Task: estimate the r²SCAN result for the In_As point defect near the HfO2/In-terminated InAs(001) heterointerface (5.0 Å into the InAs from interface 2, the lower cation-terminated (001) face of InAs against HfO2, at a site bonded to 4 In) (remark: one site in one model; one charge is only metastable; the same calculation in HSE06 missed its lab check).
Answer: transition level above valence band of InAs (+2/+1) -0.27 eV, transition level above valence band of InAs (+1/0) 0.01 eV, transition level above valence band of InAs (0/-1) 0.29 eV and transition level above valence band of InAs (-1/-2) 0.62 eV